When orthorhombic Zr2ZnAl intermetallic (space group Pmmm, no. 47) is calculated with HSE06, the bulk modulus B is 106 GPa.
We ran MACE-MPA-0 (machine-learned potential) on tetragonal AgCuAlInSe4 (space group I-4, no. 82) and found that its bulk modulus B is 51 GPa.
We ran PET-OMat-S (machine-learned potential) on rhombohedral PdCo2Sn4 intermetallic (space group R-3m, no. 166) and found that its bulk modulus B is 102 GPa.
We ran MACE-MPA-0 (machine-learned potential) on tetragonal potassium hafnium tantalum oxide (K2HfTaO6) (space group P4/mmm, no. 123) and found that its bulk modulus B is 149 GPa.
When trigonal Sc3Au2Cu intermetallic (space group P-3m1, no. 164) is calculated with MACE-MPA-0 (machine-learned potential), the bulk modulus B is 82 GPa.
When hexagonal cesium actinium selenide (CsAcSe2) (space group P63/mmc, no. 194) (lattice parameters set to CsAcTe2 values) is calculated with HSE06, the bulk modulus B is 12 GPa.
When triclinic C6H5BrN2 (space group P-1, no. 2) is calculated with rVV10, the bulk modulus B is 13 GPa.
When monoclinic iron nickel silicide (Fe5Ni6Si) (space group C2/m, no. 12) is calculated with MACE-MPA-0 (machine-learned potential), the bulk modulus B is 177 GPa.
When orthorhombic Co2PtNi intermetallic (space group Pmma, no. 51) is calculated with MACE-MPA-0 (machine-learned potential), the bulk modulus B is 225 GPa.
When orthorhombic niobium molybdenum tungsten sulfide (Nb2MoWS8) (space group Pmm2, no. 25) is calculated with rVV10, the bulk modulus B is 55 GPa.
When monoclinic La8W2Te4SeS (space group C2/m, no. 12) (lattice parameters set to La8Sb2Te4SeS values) is calculated with PBEsol, the bulk modulus B is 50 GPa.
When Bi6Se5 (space group C2/m) is calculated with PBEsol, the bulk modulus B is 43 GPa.
When cubic Cs2RbAsF6 (space group Fm-3m, no. 225) is calculated with PBEsol, the bulk modulus B is 34 GPa.
When orthorhombic K2Ru4As3P (space group Amm2, no. 38) is calculated with PBEsol, the bulk modulus B is 43 GPa.
We ran SevenNet-0 (machine-learned potential) on tetragonal zinc indium oxide (Zn5In2O8) (space group I-4m2, no. 119) and found that its bulk modulus B is 93 GPa.
We ran SevenNet-0 (machine-learned potential) on hexagonal TiW2 intermetallic (space group P63/mmc, no. 194) and found that its bulk modulus B is 190 GPa.
When tetragonal La2PdHgSb2O2 (space group P-4m2, no. 115) is calculated with MACE-MPA-0 (machine-learned potential), the bulk modulus B is 74 GPa.
We ran GFN1-xTB (tight binding) on trigonal Ga2Al4As5P (space group P3m1, no. 156) and found that its bulk modulus B is 65 GPa.
We ran PET-MAD-S 1.6 (machine-learned potential) on rhombohedral C13P2 (space group R-3m, no. 166) and found that its bulk modulus B is 356 GPa.
When rhombohedral sodium yttrium chloride (Na3YCl6) (space group R-3, no. 148) is calculated with PET-OMAD-S+D3(BJ) (machine-learned potential), the bulk modulus B is 24 GPa.
When rhombohedral mercury zinc selenide (HgZn6Se7) (space group R3m, no. 160) is calculated with r2SCAN, the bulk modulus B is 62 GPa.
Experimentally, ThS (Fm-3m) has a bulk modulus of 145 GPa (powder, isothermal, static compression). We ran MACE-MPA-0 (machine-learned potential) on rock-salt ThS and found that its bulk modulus B is 114 GPa.
When orthorhombic Be3ZnTe3S (space group Ima2, no. 46) is calculated with PET-OMAD-S+D3(BJ) (machine-learned potential), the bulk modulus B is 67 GPa.
When InB3Al4N8 (space group R3m) is calculated with PET-OMat-S (machine-learned potential), the bulk modulus B is 208 GPa.